DFT results

crystal & space group & system & theory & remark & result \\
\hline
(101)-oriented α-cristobalite SiO$_2$ with a single-silanol surface concentration of 4.9 × 10¹⁴ cm⁻² & - & surface O atom (bonded to H and Si, and to W of the adsorbate; donating an H bond to O; level with the adsorbate-free surface's top heavy atom) beside intact adsorbed WOF4, adsorbate coverage of 0.61 per nm² & PBEsol ΔSCF on r2SCAN+rVV10 geometries & its lab check passed, but had no case like this & oxygen 1s ionisation energy referred to the adsorbate-free surface's vacuum level after calibration against a single measured line 539.25 eV; ΔBE(O 1s) vs. the substrate peak 1.31 eV \\
molybdenum (Mo) & #229 & Mo-site Ge at the energy barrier top for 1/2[11-1] shear on (112) & r2SCAN & - & Bader charge of Ge at the site nearest the fault plane -0.62 e; d$_{min}$(Ge–X) at the site nearest the fault plane, X = any neighboring atom 2.661 Å; Bader charge of Ge far from the fault -0.58 e; Ge nearest-neighbour distance far from the fault plane 2.749 Å; relaxation volume far from the fault -1.5 Å³ \\
gaseous GeCl2(NHMe2) & - & name: dichloro(dimethylamine)germanium & r2SCAN-D4//ωB97X-D3(BJ) & not checked against measurements & vertical IE 8.77 eV; adiabatic ionization potential 8.20 eV; EA (adiabatic, anion made up of loosely associated fragments) 0.74 eV; vertical photodetachment energy of the anion (loosely associated fragments) 2.84 eV \\
thermal ALD of RuSi on Ru/Si-terminated CsCl-type RuSi(110) from Ru(C6H6)(chd), then Si3H8 & - & doses: 10 Pa for 2 s then 100 Pa for 10 s, with 5 s purges, chd: 1,3-cyclohexadiene & a mean-field microkinetic model on optB88-vdW//rev-vdW-DF2 (worse than guessing on published processes) & this model missed its lab check; growth from the precursor alone may be false; the model has no sink for the precursor's carbon, so any that stays limits growth; no growth of RuSi, with solid C favoured; that may be false, as this functional puts deposition too far uphill; not yet steady & net growth per cycle (GPC) of Ru at 400 °C 0.00 atoms/nm²; net growth per cycle (GPC) of Si at 400 °C 0.00 atoms/nm² \\
gas-phase abstraction from IrCl3 by atomic hydrogen to form IrCl2 and HCl & - & - & ωB97X-D3(BJ) & - & length of the first reactant's iridium–chlorine bond undergoing reaction 2.18 Å; Mayer bond order of the reacting Ir-Cl bond in the first reactant 1.14; Hirshfeld charge of Ir in the first reactant 0.28 e \\
gas-phase ligand exchange Cu(iPr-amd) + AlCl3 → CuCl + Al(iPr-amd)Cl2 & - & iPr-amd: N,N'-diisopropylacetamidinate & PBE0-D3(BJ)//ωB97X-D3(BJ) & not checked against measurements & relative enthalpy ΔH of the singlet TS in step 2 of 2 at 298 K (separated reactants as zero) -237.8 kJ mol⁻¹ \\
Al(CH$_3$)F$_2$(ads) on W(110) & - & - & rev-vdW-DF2 & this method missed its lab check; some starts fell apart, so it may be short-lived & adsorption energy ΔE$_{ads}$ (exothermic negative) -1.86 eV; ΔE$_{form}$ (ref. Al(s), CH$_4$(g), HF(g), H$_2$(g)) -3.91 eV \\
wurtzite Al$_{0.75}$Sc$_{0.25}$N with Ca on 2.08% of the cation sites and O on 2.08% of the anion sites & - & zero stress, one Al$_{35}$Sc$_{12}$CaN$_{47}$O special quasirandom structure (SQS) & HSE06 & the same calculation in r2SCAN+rVV10 missed its lab check & electronic dielectric constant in the basal plane 4.60; high-frequency dielectric constant parallel to the c axis 4.77 \\
a shorted capacitor of polar (Pca21) Hf0.5Zr0.5O2 (001) between W(110) electrodes & - & 8 cation planes thick, ordered alloy, bcc W strained to fit the film, abrupt single-domain model, polarization counted from cubic fluorite, with 1/2 O removed for each outermost cation at its top interface, at the bottom electrode & spin-polarized r2SCAN+rVV10 on geometries relaxed without spin & the same calculation in r2SCAN+rVV10 missed its lab check; includes any change in the interface's bonding & Φ$_n$(P away from electrode) − Φ$_n$(P toward electrode) -0.40 eV \\
polar orthorhombic (Pca21) HfO2 with In on 12.5% of the cation sites and compensating vacancies on 3.12% of the O sites & - & stress-free, one quasi-random Hf28In4O62 cell, single domain, axis 1 the long one and 3 along the polarization as counted from fluorite & HSE06 & not checked against measurements & C$_{11}$ 328 GPa; C$_{22}$ 387 GPa; C$_{33}$ 382 GPa; C$_{23}$ 129 GPa; C$_{13}$ 95 GPa; C$_{12}$ 131 GPa \\
gaseous MoF5(OH) & - & name: pentafluoro(hydroxo)molybdenum & CCSD(T)//ωB97X-D3(BJ) & not checked against measurements; a large triples correction & vertical electron affinity EA_v 3.11 eV; VDE (anion) 4.28 eV \\
3R-indium monoselenide & - & interstitial Na atom & DD-RSH-CAM & - & closest sodium–selenium distance, charge state +1 2.83 Å \\
amorphous InGaZnO$_4$ quenched at 270 K/ps & - & Ga atom (bonded to 4 O; 3.63 Å from the defect) at an O vacancy (charge +2; the missing O was bonded to 1 In and 2 Zn; nearest metals Zn at 2.6 Å, Zn at 2.7 Å, In at 3.1 Å, Zn at 3.5 Å and Ga at 3.6 Å) & r2SCAN & not checked against measurements; a learned potential made the glass; includes a lasting rearrangement of the glass; without the cell's charged background, about 0.2 eV higher per unit of positive charge; with the core hole its sign may differ & ΔE$_B$(Ga 1s, initial state) with respect to the pristine-film Ga average -0.11 eV; change in the atom's initial-state Ga 1s binding energy on introducing the defect -0.21 eV \\
Al(Me-amd)I adsorbed on Al-terminated θ-CuAl2(001) & - & Me-amd: N,N'-dimethylacetamidinate & r2SCAN+rVV10//rev-vdW-DF2 & the same calculation in rev-vdW-DF2 missed its lab check & reaction energy of formation from solid aluminum and the gases CH$_4$, NH$_3$, HI and H$_2$ 1.18 eV \\
fcc Ir(111) / 1 atomic plane of rock-salt TiN(001) / fcc Ir(111) junction & - & bottom/middle/top, surface cell ratio 16:11:16, ε$_{max}$ = 2.4%, in-plane rotation of close-packed rows between adjacent crystals 4° (lower interface), 4° (upper interface), leads co-oriented & r2SCAN & an idealized interface & spacing between the last plane of the lower Ir and the terminal TiN plane 2.41 Å; minimum Ir-N distance at the interface between the lower Ir and the TiN 2.08 Å; minimum Ir-Ti distance at the interface between the lower Ir and the TiN 2.56 Å \\
HCl* dissociation into Cl* and H* on O-precovered, Si-terminated tetragonal MoSi$_2$(112) (14.5 O/nm²) & - & simulation cell of 1.24 nm² in the surface plane & optB88-vdW//rev-vdW-DF2 & not checked against measurements; the surface itself rearranges; the layer rearranges into a higher form than its reference, and a lower one may exist; the layer has a lower arrangement that the search missed; may include a further rebuilding of the surface & surface reaction energy ΔE, each adsorbate in its own cell -1.56 eV \\